With r2SCAN+U, we obtain for beta-MnB₄O₇ (at T = 600 K) a force from third-order IFCs as % of that from second-order IFCs at classical thermal displacements of 14, a % of heat-carrying phonon scattering from 4ph processes of 6 and a wave-like tunneling share of κL in percent of 11.
Calculations on B₂SO₆ (space group Ibam) (at T = 600 K) with DFT (r2SCAN) yield a force from third-order IFCs as % of that from second-order IFCs at classical thermal displacements of 17, a % of heat-carrying phonon scattering from 4ph processes of 25 and a wave-like tunneling share of κL in percent of 26.